Simulation summary

CuCl + SiH3 → Cu + SiH3Cl (abstraction, gas phase); ωB97X-D3(BJ); Δ_rS(298 K, 1 bar): -37.6 J/(mol K); reaction zero-point energy change ΔE_ZPE: 11.0 kJ/mol
HBr on β-Si3N4(0001) with surface coverages of 6.0 NH2/nm² and 6.0 NH/nm², molecular adsorption, coverage 0.67 nm⁻²; rev-vdW-DF2//r2SCAN+rVV10 (remark: not checked against measurements; at best metastable, as a reacted form is lower in r2SCAN+rVV10); energy of adsorption, negative when adsorption is favorable: -0.17 eV
single W adatom on a 1.5% biaxially compressed W(110) surface; r2SCAN+rVV10 (remark: this method missed its lab check on metal adatoms); adsorption energy referenced to the isolated gas-phase atom (negative if bound): -6.887 eV
the reaction Al(CH3)* → Al* + CH3* on Ru(10-11); rev-vdW-DF2 (remark: this method missed its lab check); reaction barrier measured from the adsorbed reactant: 0.60 eV
surface reaction MoO2I2(ads) + Si(ads) → MoO2I(ads) + SiI(ads) on Mo(110); RPBE//rev-vdW-DF2; activation barrier from reactants adsorbed at infinite separation: 1.18 eV
amorphous gallium-zinc oxide (1:5 Ga:Zn), Ga atom (bonded to 4 O; 3.92 Å from the defect) at interstitial H (charge -1; as H on metal; nearest metals Zn at 1.6 Å, Zn at 2.7 Å, Zn at 2.8 Å, Zn at 3.0 Å and Zn at 3.2 Å); HSE06 on r2SCAN geometries (remark: such values missed their lab check; a learned potential made the glass; usually not the lowest form at this charge; includes a lasting rearrangement of the glass); C_Q(⁷¹Ga): 23.8 MHz
Se vacancy filled by NH in a freestanding 2H-MoSe2 monolayer; HSE06 (remark: not checked against measurements); formation energy when neutral (from N2 gas, H2 gas and solid Se): 0.19 eV
ABC-type thermal ALD of TiAl (A = TiCl4, B = Al(CH3)3, C = H2) on the Al-terminated γ-TiAl(110) surface, doses: 10 Pa for 2 s then 100 Pa for 10 s then 100 Pa for 10 s, with 5 s purges; a mean-field microkinetic model on optB88-vdW//rev-vdW-DF2 (worse than guessing on published processes) (remark: this model missed its lab check; saturation is unsure, as dense layers rebuild the surface; no growth of TiAl, with solid TiC favoured; that may be false, as this functional puts deposition too far uphill; not yet steady); net Al atom uptake per ALD cycle at 100 °C: 0.00 atoms/nm²; net Ti atom uptake per ALD cycle at 100 °C: 0.00 atoms/nm²; net Al atom uptake per ALD cycle at 300 °C: 0.031 atoms/nm²; net Ti atom uptake per ALD cycle at 300 °C: 0.00 atoms/nm²
Cu [#225], cleavage fracture on a (111) plane decorated with W_Cu substitutional defects, 1 W per 4 primitive in-plane unit cells (planar density 4.52 × 10¹⁴ cm⁻²), electrically neutral cell, fracture plane between layers initially 2.06 Å apart; r2SCAN; max. atomic magnetic moment (rigid opening displacement δ = 2.2 Å): 1.30 μB; maximum atomic moment m_max in the large-separation limit of rigid cleavage: 1.32 μB
gas-phase reaction Mo(NtBu)2(NEtMe)2 → Mo(NtBu)2(NEtMe) + NEtMe; PBE0-D3(BJ) (remark: not checked against measurements); bond strength as the dissociation enthalpy at T = 298 K: 302.9 kJ/mol; ΔS_rxn at 298 K and 1 bar: 214 J/(mol K)
gas-phase reaction Si(CH3)3(N(CH3)2) + C6H5OH → Si(CH3)3(OC6H5) + HN(CH3)2, second reactant: a molecular model of a phenolic hydroxyl; surface modeled: an oxidised carbon mask, or a resist; ωB97X-D3(BJ); Si-O bond length in the first product (bond formed by the reaction): 1.67 Å; first-product Mayer bond order for the newly created Si–O bond: 1.07; charge on Si in the first product from Hirshfeld population analysis: 0.44 e; distance between the newly bonded H and N atoms in the second product: 1.01 Å; Mayer bond index for the H-N bond formed in the second product: 0.98
isolated neutral H–Hg atom pair, lowest electronic state found, head-on collision, vs. center-of-mass energy; scalar-relativistic ωB97M-V (remark: not checked against measurements); closest-approach distance at 1000 eV: 0.2277 Å; closest-approach distance at 3000 eV: 0.1327 Å